{"compound": "hexagonal HfBeB", "space_group": "P-6m2", "method": "phonons alone in r2SCAN, at 300 K", "electron mean free path λ at 300 K (r2SCAN) [nm]": 9.5}
{"compound": "Rb2AgI3", "space_group": "P-62m", "method": "DFT (r2SCAN)", "calculated energy band gap [eV]": 3.3}
{"compound": "InAlO2", "space_group": "P213", "method": "hybrid DFT (HSE06)", "net magnetization [μ_B/atom]": 0.0}
{"compound": "orthorhombic Ba2Au", "space_group": "Pnma", "method": "r2SCAN, from the optical spectrum", "Drude plasma frequency [eV]": 2.31}
{"compound": "trigonal CaMg4B", "space_group": "P-3m1", "system": "wavelength: 633, thickness: 10", "method": "DFT (PBEsol)", "CIELAB b*": 2, "CIE 1976 a,b chroma": 2, "flat-surface absorptance averaged over the solar spectrum [%]": 12, "daylight transmittance at a film thickness of 10 nm [%]": 36, "width of the photon-energy interval showing hyperbolic behaviour [eV]": 0.00, "variation of reflectance R with polarisation at 633 nm [points]": 2}
{"compound": "cubic Mo2Ni3Ga8", "space_group": "I-43d", "method": "DFT (r2SCAN)", "ρ_calc [g/cm^3]": 7.59, "signed distance to the hull of all other phases (positive above) [meV per atom]": 60, "E_coh [eV/atom]": 3.95, "N(EF) [per eV per atom]": 0.24}
{"compound": "orthorhombic CuTa2Se5", "space_group": "Cmcm", "method": "r2SCAN+rVV10", "calculated energy band gap [eV]": 0.0}
{"compound": "Cs2MgH4", "space_group": "C2/m", "method": "r2SCAN+rVV10", "net magnetization [μ_B/atom]": 0.0}
{"compound": "wurtz-kesterite Li2ZnGeSe4", "method": "G0W0 with the Bethe-Salpeter equation (from r2SCAN)", "G0W0-BSE energy of the first direct exciton [eV]": 3.25, "calculated exciton binding energy included in the optical gap [eV]": 0.29}
{"compound": "rhombohedral Cs2TlAsO3", "space_group": "R3m", "system": "temperature: 300, carriers: holes, doping: 19", "method": "DFT (r2SCAN)", "hole deformation potential [eV]": 0.6, "ε_inf specified in the AMSET settings": 3.8, "zero-frequency dielectric constant ε(0) given to AMSET": 9.8, "effective POP energy [meV]": 27, "longitudinal elastic constant cl (input to AMSET) [GPa]": 40}
{"compound": "pyrite-type CdS2", "method": "hybrid DFT (HSE06)", "calculated Eg (direct) [eV]": 2.45, "ρ_calc [g/cm^3]": 4.58, "signed distance to the hull of all other phases (positive above) [meV per atom]": 86}
{"compound": "monoclinic NaBi2InO6", "space_group": "P2_1", "system": "temperature: 300", "method": "Boltzmann equation in r2SCAN", "Tr(κL)/3 (r2SCAN, T = 300 K) [W/(m·K)]": 1.44, "minimum principal component of κph(300 K) from the BTE at the r²SCAN level [W/(m·K)]": 1.34, "r2SCAN Boltzmann-transport lattice thermal conductivity anisotropy (highest/lowest direction) at 300 K": 1.17, "r2SCAN average phonon linewidth-to-frequency ratio at 300 K [%]": 6.5, "fractional contribution of intermode tunnelling to κph at T = 300 K from the phonon Boltzmann equation in r2SCAN [%]": 38}